Computed values

[HSE06] AlNaK4S4 (I222): calculated band gap = 3.78 eV
[r2SCAN] Sr4ScAl3O10 (Pnc2): calculated band gap = 3.63 eV
[r2SCAN] Au2CaS2 (I4_1/amd): calculated band gap = 1.71 eV
[r2SCAN+rVV10] PtTh2Ge2As (Imm2): calculated band gap = 0.00 eV
[HSE06] ThTeF2 (P4/nmm): calculated band gap = 2.60 eV
[DD-r2SCANH] CdCl2-type MgCl2: calculated band gap = 9.02 eV; vs measured: band gap = 9.2 eV
[r2SCAN] IrMgLi2 (F-43m): calculated band gap = 0.00 eV
[r2SCAN+rVV10] Rb2Zn3O4 (C2/c): calculated band gap = 2.02 eV
[HSE06] TiAlCsO4 (F-43m): calculated band gap = 6.04 eV
[r2SCAN+rVV10] ZnCl2 (P-3m1): calculated band gap = 4.97 eV
[HSE06] ZrPbF6 (Cmme): calculated band gap = 6.57 eV
[GW (G0W0@r2SCAN)] Li2SeO4 (I-42d): calculated band gap = 7.81 eV